Calculated properties

| Formula | Symmetry | Case | Functional | Result |
|---|---|---|---|---|
| Y3ScO | Pm-3m, cubic | neutral Sc self-interstitial (Sc(i)), simulation box of 35 atoms | r2SCAN+SOC | D(E) averaged from about 0.4 eV below to about 0.4 eV above EF 1.040 states/eV per atom |
| GaB4As4Sb | I-4, tetragonal | - | PET-OMAD-S (machine-learned potential) | bulk modulus 111 GPa |